Within r2SCAN, the Mg_B–Va_N center in h-BN (#194) (at the measured lattice, charge -2, atom: N with 2 B at 1.38 Å and 1 Mg at 1.92 Å, 1.9 Å from the defect) (remark: the vacancy's electrons may be shared out unevenly) is found to have a ground-state q_Bader(N) of -2.20 e and a change in N Bader charge relative to the perfect crystal of 0.02 e.
Within r²SCAN on r²SCAN+rVV10 geometries, an N atom (bonded to 2 C and Hf, and to Si of the surface; one of 2 alike) of intact adsorbed Hf(NMe2)4 on bare Si0.5Ge0.5(100), with buckled dimers (p(2×2)) (coverage 0.82 per nm²) (remark: one random arrangement of the alloy; a bond of the surface opens) is found to have a ground-state partial charge on N from Bader analysis of -1.51 e, a Q_Bader of N (final state, incl. core-hole charge) of -1.34 e and a core-hole-induced increase in the adsorbate's Bader electron count (overestimates CT) of 0.23.